Calculated properties

amorphous form of InGaZnO4, O atom (bonded to 1 In, 2 Ga and 1 Zn; 2.65 Å from the defect) at an O vacancy holding two H (charge +2; as one H on metal and a hydroxyl; the missing O was bonded to 3 In and 1 Zn; nearest metals Zn at 1.7 Å, In at 2.2 Å, In at 2.3 Å, In at 2.5 Å and Zn at 3.0 Å) / r²SCAN (remark: such values missed their lab check; a learned potential made the glass) / ¹⁷O quadrupolar coupling constant C_Q: 1.33 MHz / EFG tensor asymmetry: 0.41
amorphous In-Ga-Zn-O (In:Ga:Zn = 3:1:2), O atom (bonded to 3 In and 1 Zn; 3.20 Å from the defect) at interstitial H (charge -1; as a hydroxyl; nearest metals In at 2.6 Å, In at 2.7 Å, In at 3.0 Å, In at 3.0 Å and In at 3.1 Å) / LAK on r2SCAN geometries (remark: such values missed their lab check; a learned potential made the glass; the structure isn't a minimum in HSE06; it may ionize in a larger cell; metals trap two of the electrons, and in HSE06 such forms are almost never as stable as charge +1; includes a lasting rearrangement of the glass) / ¹⁷O quadrupolar coupling constant C_Q: 2.21 MHz